r2SCAN on HSE06 geometries run on monoclinic HfO2 (space group P21/c), Nb–C defect pair (Nb_{Hf}–C_{O}), charge +2, spin 1/2, on the O site with 3 Hf at a mean 2.08 Å, about C1 symmetry, nucleus: O with 3 Hf at 2.05 to 2.11 Å, 2.8 Å from the atom with the most spin finished: quadrupole coupling eQVzz/h of ¹⁷O = -0.65 MHz, net spin on the atom (in its Voronoi cell) = 0.019 electrons